formula, space group, functional, remark, result, measured
cubic Ni2Sn, Fd-3m, r2SCAN, -, total magnetic moment per atom 0.00 μB/atom, -
MgCrV2O6, R3, r2SCAN, -, theoretical bandgap 0.00 eV, -
orthorhombic KTiF4, Immm, r2SCAN+U, -, maximum local moment m_max 0.70 μ_B; saturation magnetization 0.00 T; energy gain of the FM state over the most stable alternative spin configuration -9 meV per magnetic atom, -
monoclinic K3NiF6, P21/c, r2SCAN+U, -, volume 15.8 Å³/atom, -
GdPt2Cd5, Immm, PBEsol, -, Hubbard-I f-to-conduction-band excitation energy 8.2 eV, -
NaFe3Ge2O8, Pmna, r2SCAN+U, -, "theoretical smallest direct band-gap energy E_g,dir 0.69 eV", -
tetragonal Rb2NaGdCl6, P4/mnc, r2SCAN+rVV10, the magnetic order is undecided, maximum local moment m_max 6.94 μ_B; saturation magnetization 0.28 T; energy gain of the FM state over the most stable alternative spin configuration 0.0 meV per magnetic atom, -
rhombohedral Cs3Cl2, R-3m, r2SCAN+rVV10, -, ρ_calc 2.88 g cm⁻³; energy relative to competing phases 59 meV atom⁻¹; cohesive energy 2.81 eV atom⁻¹; DOS at the Fermi level 0.22 per eV per atom, -
KNaCo4As4, P4/mmm, r2SCAN, -, ρ_calc 5.52 g cm⁻³; cohesive energy 3.57 eV atom⁻¹; DOS at the Fermi level 0.361 per eV per atom, -
trigonal OsCuAl3, P3m1, r2SCAN, -, theoretical bandgap 0.00 eV, -
rhombohedral NbMoC2, R-3m, PBE, -, ρ_calc 8.17 g cm⁻³; energy relative to competing phases 156 meV atom⁻¹; cohesive energy 7.45 eV atom⁻¹; DOS at the Fermi level 0.50 per eV per atom, -
LiNbO3-type MgSnO3, -, HSE06, -, theoretical bandgap 4.14 eV, "MgSnO3 (phase not stated): optical gap = 3.38 eV (film, direct allowed, spray-deposited from 1:1 Mg:Sn solution, annealed at 500 C, Tauc plot)"
hexagonal Zr3Ni3Zn3H2, P-62m, r2SCAN, -, ΔH_f -0.46 eV atom⁻¹, -
hexagonal Ba3Zr2Os2O12, P63/mmc, r2SCAN, -, ΔH_f -2.67 eV atom⁻¹, -
tetragonal LiBeP, P4/nmm, "diffusion Monte Carlo on cohesion (with LDA's fixed nodes, against r2SCAN)", -, cohesive energy correction ΔE_coh from diffusion quantum Monte Carlo -0.18 eV atom⁻¹, -
Mn2FeO4, I41/amd, r2SCAN, -, ρ_calc 5.08 g cm⁻³; energy relative to competing phases -2 meV atom⁻¹; cohesive energy 5.15 eV atom⁻¹; DOS at the Fermi level 0.46 per eV per atom, -